First-principles data

Q: What does PBE+D3(BJ) give for K2TlIn (F-43m)?
A: The energy of formation is -0.12 eV/atom.